GaP (110) [F-43m] with a Si (110) [Fd-3m] overlayer by r²SCAN+rVV10 → work of separation 2.81 J/m², shortest distance across 2.28 Å, interface dipole 0.11 eV